| Crystal | Symmetry | Case | Theory | Result |
|---|---|---|---|---|
| Zn₄TaPN₆ | #8 | - | r2SCAN | lowest optical phonon at the zone centre (negative if imaginary) 113.8 cm⁻¹ |
| ScAu₂AgGa₂ | #164 | lattice parameters set to YAu₂AgGa₂ values | r2SCAN | resistivity times mean free path, ρλ (along c) 12.24 10⁻¹⁶ Ω m² |
| HfZrSe₃Te | #156 | biaxially strained by +1% in the (0001) plane | r²SCAN+rVV10 | strain normal to the (0001) plane -0.477 % |
| CdZn₃W₄Se₁₆ | #3 | - | PBEsol | mean distance from the Se site to its first shell of neighbours 2.512 Å |